{"formula": "chalcopyrite zinc silicon nitride", "xc": "DFT (LDA)", "Debye temperature ΘD from the average sound velocity [K]": 762.4}
{"formula": "CsKRb2Mg4As4", "sg": "I4mm", "xc": "DFT-HSE06", "Debye temperature ΘD from the average sound velocity [K]": 234.5}
{"formula": "Ge4S2SeTe", "sg": "Cm", "xc": "DFT-r2SCAN", "remark": "doubtful: it relaxed to a cell whose proportions differ from the given one's by over 8%", "Debye temperature ΘD from the average sound velocity [K]": 209.0}
{"formula": "LiNaAg2I4", "sg": "I-42m", "xc": "PET-MAD-S 1.6 (machine-learned potential)", "Debye temperature ΘD from the average sound velocity [K]": 92.86}
{"formula": "AgHg2InTe2Se2", "sg": "Fmm2", "xc": "DFT (LDA)", "Debye temperature ΘD from the average sound velocity [K]": 154.5}
{"formula": "CaGa2SiPN3", "sg": "Cm", "xc": "DFT-PBEsol", "Debye temperature ΘD from the average sound velocity [K]": 488.3}
{"formula": "Be4Zn2S3Se3", "sg": "P3m1", "xc": "DFT-PBEsol", "Debye temperature ΘD from the average sound velocity [K]": 429.0}
{"formula": "La2Co2NiPtAs4", "sg": "C222", "xc": "DFT-r2SCAN", "remark": "doubtful", "Debye temperature ΘD from the average sound velocity [K]": 276.4}
{"formula": "Mg2TiSn", "sg": "P4/mmm", "xc": "DFT-PBEsol", "Debye temperature ΘD from the average sound velocity [K]": 404.9}
{"formula": "Ba2PbSnSe3S", "sg": "Pm", "xc": "DFT-PBEsol", "Debye temperature ΘD from the average sound velocity [K]": 197.9}
{"formula": "SrCaCo4Ge4", "sg": "Cmmm", "xc": "DFT-PBEsol", "Debye temperature ΘD from the average sound velocity [K]": 405.6}
{"formula": "BaPtH2", "sg": "R-3m", "xc": "DFT-PBEsol", "remark": "doubtful: it relaxed to a cell whose proportions differ from the given one's by over 8%", "Debye temperature ΘD from the average sound velocity [K]": 155.4}
{"formula": "ZnHfN2", "sg": "I-42d", "xc": "DFT (LDA)", "Debye temperature ΘD from the average sound velocity [K]": 330.8}
{"formula": "NaYSeTe", "sg": "R3m", "xc": "DFT-PBEsol", "Debye temperature ΘD from the average sound velocity [K]": 237.4}
{"formula": "ordered Ba0.25Sr0.75S", "sg": "P4/mmm", "xc": "DFT-PBEsol", "Debye temperature ΘD from the average sound velocity [K]": 308.5}
{"formula": "RbAcS2", "sg": "P63/mmc", "xc": "DFT-HSE06", "Debye temperature ΘD from the average sound velocity [K]": 209.7}
{"formula": "ordered ZnSe0.2Te0.8", "sg": "I-4", "xc": "DFT-PBEsol", "Debye temperature ΘD from the average sound velocity [K]": 232.8}
{"formula": "TaPd5", "sg": "C2/m", "xc": "DFT-PBEsol", "Debye temperature ΘD from the average sound velocity [K]": 349.6}
{"formula": "molybdenum diarsenide (MoAs2)", "sg": "C2/m", "case": "at 10 gigapascals", "xc": "DFT-PBEsol", "Debye temperature ΘD from the average sound velocity [K]": 471.3}
{"formula": "Sr4O3F2", "sg": "C2/m", "xc": "DFT-PBEsol", "Debye temperature ΘD from the average sound velocity [K]": 339.6}
{"formula": "Ba2GeSiN4", "sg": "I-4", "xc": "DFT-PBEsol", "Debye temperature ΘD from the average sound velocity [K]": 392.8}
{"formula": "Au2Ag5", "sg": "C2/m", "xc": "DFT-PBEsol", "Debye temperature ΘD from the average sound velocity [K]": 207.4}
{"formula": "TaCoRh", "sg": "C2/m", "xc": "DFT-PBEsol", "Debye temperature ΘD from the average sound velocity [K]": 374.4}
{"formula": "GaGeSb", "sg": "P-3m1", "xc": "DFT-PBEsol", "Debye temperature ΘD from the average sound velocity [K]": 264.3}
{"formula": "Tl4As3Bi", "sg": "Amm2", "xc": "DFT-PBEsol", "Debye temperature ΘD from the average sound velocity [K]": 136.1}
{"formula": "Cd2Be2S3Se", "sg": "Pmm2", "xc": "DFT-PBEsol", "Debye temperature ΘD from the average sound velocity [K]": 324.8}
{"formula": "ScSnIO6", "sg": "P312", "xc": "HISS", "Debye temperature ΘD from the average sound velocity [K]": 323.5}
{"formula": "ScInAl2N4", "sg": "P-4m2", "xc": "DFT-PBEsol", "Debye temperature ΘD from the average sound velocity [K]": 558.9}
{"formula": "Y2Au2Al", "sg": "Cmmm", "xc": "DFT-PBEsol", "Debye temperature ΘD from the average sound velocity [K]": 227.9}
{"formula": "Zr2TaN3", "sg": "Immm", "xc": "DFT-PBEsol", "Debye temperature ΘD from the average sound velocity [K]": 595.1}
{"formula": "Mo3Al5", "sg": "Fmm2", "xc": "DFT-PBEsol", "remark": "doubtful: it relaxed to a cell whose proportions differ from the given one's by over 8%", "Debye temperature ΘD from the average sound velocity [K]": 405.1}
{"formula": "InSc2Al2N5", "sg": "Imm2", "xc": "PET-OMAD-S (machine-learned potential)", "Debye temperature ΘD from the average sound velocity [K]": 533.3}